Simulation summary

* gas-phase formation of Ni(CH3CH2O)Cl and HCl from NiCl2 and CH3CH2OH by protonolysis: collision-limit rate theory on ωB97M-V//ωB97X-D3(BJ) (remark: this method missed its lab check on rates; no saddle was found, and the real rate may be far lower) log10 of an upper bound on the rate constant in cm³ molecule⁻¹ s⁻¹ (100 °C, high-pressure limit) -16.8, log10 of an upper bound on the rate constant in cm³ molecule⁻¹ s⁻¹ (200 °C, high-pressure limit) -15.2, log10 of an upper bound on the rate constant in cm³ molecule⁻¹ s⁻¹ (300 °C, high-pressure limit) -14.2, log10 of an upper bound on the rate constant in cm³ molecule⁻¹ s⁻¹ (400 °C, high-pressure limit) -13.4
* gas-phase ligand exchange Hf(N(CH3)2)4 + AlH(CH3)2 → HfH(N(CH3)2)3 + Al(N(CH3)2)(CH3)2: collision-limit rate theory on PW6B95-D3(BJ)//ωB97X-D3(BJ) (remark: not checked against measurements; no saddle was found, and the real rate may be far lower; the pair may be trapped as a complex) log10 of an upper bound on the rate constant in cm³ molecule⁻¹ s⁻¹ (100 °C, high-pressure limit) -10.0, log10 of an upper bound on the rate constant in cm³ molecule⁻¹ s⁻¹ (200 °C, high-pressure limit) -9.9, log10 of an upper bound on the rate constant in cm³ molecule⁻¹ s⁻¹ (300 °C, high-pressure limit) -9.9, log10 of an upper bound on the rate constant in cm³ molecule⁻¹ s⁻¹ (400 °C, high-pressure limit) -9.8
* gas-phase formation of Hf(OH)2F2 and HF from Hf(OH)F3 and H2O by protonolysis: collision-limit rate theory on CCSD(T)//ωB97X-D3(BJ) (remark: the same calculation in ωB97M-V missed its lab check on rates; no saddle was found, and the real rate may be far lower) log10 of an upper bound on the rate constant in cm³ molecule⁻¹ s⁻¹ (100 °C, high-pressure limit) -15.0, log10 of an upper bound on the rate constant in cm³ molecule⁻¹ s⁻¹ (200 °C, high-pressure limit) -13.7, log10 of an upper bound on the rate constant in cm³ molecule⁻¹ s⁻¹ (300 °C, high-pressure limit) -12.8, log10 of an upper bound on the rate constant in cm³ molecule⁻¹ s⁻¹ (400 °C, high-pressure limit) -12.1
* vapor-phase conversion of NiCl2 and AlH(CH3)2 into NiHCl and Al(CH3)2Cl by exchange of ligands: collision theory for hard spheres 5 Å across (remark: not checked against measurements; no saddle was found, and the real rate may be far lower; the pair may be trapped as a complex) log10 of an upper bound on the rate constant in cm³ molecule⁻¹ s⁻¹ (100 °C, high-pressure limit) -9.5, log10 of an upper bound on the rate constant in cm³ molecule⁻¹ s⁻¹ (200 °C, high-pressure limit) -9.4, log10 of an upper bound on the rate constant in cm³ molecule⁻¹ s⁻¹ (300 °C, high-pressure limit) -9.4, log10 of an upper bound on the rate constant in cm³ molecule⁻¹ s⁻¹ (400 °C, high-pressure limit) -9.3